Task: estimate the GGA-PBE result for BaSrNI (space group R3m) (remark: without LO-TO splitting).
Answer: maximum zone-center phonon frequency (no LO-TO splitting) 332 cm^-1